Calculated properties

formula & space group & system & functional & result & experiment \\
\hline
NiPt₂ & P3̄m1 & - & r2SCAN & average volume per atom 14 Å3/atom & - \\
CdTeI6 & R3 & - & r2SCAN+rVV10 & average volume per atom 39 Å3/atom & - \\
LiW₄Si₉P₁₅ & P3̄m1 & - & r2SCAN+rVV10 & calculated VBM–CBM gap 0.8 eV & - \\
In₄GeS₄ & Pa3̄ & - & HSE06 & calculated minimum vertical gap between the valence and conduction bands 2.01 eV; calculated band-gap energy (incl. SOC) 1.96 eV; mass per unit volume 4.66 g/cm3; energy above the convex hull of competing phases -9 meV atom⁻¹ & - \\
Ra2Pa2O7 & Cmcm & - & r2SCAN & magnetic moment per atom 0.0 μB per atom & - \\
half-Heusler TaFeSb & F-43m & - & r2SCAN & formation energy per atom -0.2 eV atom⁻¹ & - \\
PbS & R3̄m & - & rev-vdW-DF2 & formation energy per atom -0.6 eV atom⁻¹ & PbS (Fm-3m): formation enthalpy = -100.4 kJ/mol (298 K) \\
PrNiF6 & P-1 & - & r2SCAN+U & average volume per atom 11 Å3/atom & - \\
ZnNiMnO4 & P4122 & - & r2SCAN+U & highest magnetic moment on any atom 2.62 μB; μ_0M_s 0.16 T; energetic preference for ferromagnetism over the lowest-lying alternative ordering -17 meV per magnetic atom & ZnNiMnO4 (spinel, Fd-3m): saturation moment per atom = 0.124 μB (4.2 K) \\
Hf₃N₄ & P1̄ & - & PBEsol & formation energy per atom -1.7 eV atom⁻¹ & - \\
RuSbAs & P2₁/c & (100) surface & RPBE & E_ads(H) from RPBE -0.12 eV & - \\
Y₉C₃O₂NF₆ & Cm & (001) surface & r2SCAN & surface energy γ 0.4 J m-2 & - \\
Sr3LaAsTe2Se & R3m & neutral Se vacancy & r2SCAN+rVV10 & total magnetic moment change ΔM upon vacancy formation 0.00 μB & - \\
YFe₂O₅ & Pbam & - & r2SCAN+U & mass per unit volume 5.17 g/cm3; energy above the convex hull of competing phases 35 meV atom⁻¹ & - \\
InAl(BO₃)₂ & C2 & - & DD-r2SCANH with spin-orbit coupling & calculated VBM–CBM gap 6.0 eV & - \\
Lu₆PtGe₂Si₇ & Pm & - & r2SCAN & formation energy per atom -0.8 eV atom⁻¹ & - \\
TlSr₂OsMo₂O₁₂ & C2/c & - & HSE06 & calculated minimum vertical gap between the valence and conduction bands 0.85 eV & - \\
CaAg6O8 & Fm-3m & (111) surface, slab: large & the study of adsorption in BEEF-vdW (on RPBE's structures) & BEEF-vdW ensemble standard deviation of the OH adsorption energy 0.18 eV; BEEF-vdW ensemble standard deviation of the OOH adsorption energy 0.33 eV; BEEF-vdW ensemble standard deviation of E_ads(OH) − E_ads(OOH) 0.17 eV & - \\
(CO2)(TeF6) & P2/m & - & r2SCAN+rVV10 & calculated VBM–CBM gap 4.0 eV & - \\
Cs₂AgYCl₆ & Fm3̄m & - & r2SCAN+rVV10 & bulk elastic modulus 32 GPa & - \\
W3Te2S4 & C2 & - & r2SCAN+rVV10 & average volume per atom 21 Å3/atom & - \\
Mg₂RhB₆ & Pbam & - & r2SCAN & bulk elastic modulus 193 GPa & - \\
Hf₂Cr₂C₃ & C2/m & - & r2SCAN & average volume per atom 12 Å3/atom & - \\
Ti₃B₄F₂ & P3̄m1 & - & r2SCAN & modulus of rigidity 60 GPa; E-modulus 144 GPa & - \\